DFT results

compound	symmetry	method	result
Al2V3Mo2	R-3m	r2SCAN	density of states within about 0.2 eV of the Fermi energy 0.670 states/eV per atom
orthorhombic Sn4SiGe3	Pmm2	PBEsol	V/N 28.0 Å3/atom
Ti5Ta	Amm2	PBEsol	formation energy from the elements 0.06 eV per atom
Pt3Cu7	Cm	EAM (force field)	V/N 12.2 Å3/atom